DFT results

DFT (r2SCAN) predicts that the trigonal Fe₂Co₃Ga (112̄0) surface (space group P3̄m1) has a work function of 4.77 eV.

DFT (r2SCAN) gives the tetragonal Rh₄ZnSi₂ (101) surface (space group P4/mmm) a work function of 4.46 eV.

DFT (r2SCAN) gives the (101) surface of Sr4Cd3Tl (space group I4/mmm) a work function of 2.71 eV.

DFT (r2SCAN) gives the cubic tricopper arsenide (210) surface (space group Pm3̄m) a work function of 5.04 eV.

DFT (r2SCAN) gives the tetragonal Hf₂CuGe₂ (201) surface (space group P4/mbm) a work function of 4.31 eV.

r2SCAN+rVV10 predicts that the (210) surface of In4S (space group I4/m) has a work function of 4.27 eV.

DFT (r2SCAN) gives the orthorhombic Y₂ReC₂ (010) surface (space group Pnma) a work function of 3.51 eV.

DFT (r2SCAN) gives the tetragonal Nb₃B₂ (210) surface (space group P4/mbm) a work function of 4.39 eV. Measurements on Nb3B2 (P4/mbm) find a work function of 3.35 eV (extrapolated to 0 K from linear high-temperature dependence).

r2SCAN+rVV10 gives the orthorhombic ScPtGe (101) surface (space group Pnma) a work function of 3.75 eV.

DFT (r2SCAN) gives the (105) surface of Sc2ZrN3 (space group Immm) a work function of 1.85 eV.

DFT (r2SCAN) gives the rhombohedral Nb₄Ru (123̄5) surface (space group R3̄m) a work function of 3.83 eV.

DFT (r2SCAN) gives the (10-10) surface of Nb5Si3B (space group P63/mcm) a work function of 4.63 eV.

DFT (r2SCAN) predicts that the orthorhombic ErNiAl₄ (130) surface (space group Cmcm) (spin-paired calculation) has a work function of 4.50 eV.

DFT (r2SCAN) predicts that the (321) surface of V (space group Im-3m) has a work function of 4.21 eV. Experiment gives V (bcc, Im-3m) a work function of 4.3 eV (photoelectric emission).

DFT (r2SCAN) gives the tetragonal Nb₄CrSi₃ (310) surface (space group I4/mcm) a work function of 4.33 eV.

DFT (r2SCAN) predicts that the (110) surface of cubic perovskite SrFeO3 (space group Pm-3m) has a work function of 5.78 eV.

DFT (r2SCAN) gives the (104) surface of Ba3LaTl4 (space group P4/mmm) a work function of 2.86 eV.

DFT (r2SCAN) gives the hexagonal Ti₄Al₃ (213̄0) surface (space group P6/mmm) a work function of 4.00 eV.

DFT (PBEsol) gives the (10-11) surface of Li4YAs2 (space group R-3m) a work function of 1.88 eV.

DFT (r2SCAN) predicts that the monoclinic Mg₄CuIn (110) surface (space group C2/c) has a work function of 3.96 eV.

DFT (r2SCAN) gives the monoclinic Er₆BeS₅ (111̄) surface (space group C2/m) a work function of 2.28 eV.

DFT (PBEsol) gives the rhombohedral Y₈TiN₆ (21̄1̄6) surface (space group R3̄) a work function of 2.56 eV.

DFT (r2SCAN) predicts that the (041) surface of Y2Ni2In (space group Cmmm) (no spin) has a work function of 3.56 eV.

DFT (r2SCAN) gives the orthorhombic Y₂Ge₅ (103) surface (space group Pmmn) a work function of 4.18 eV.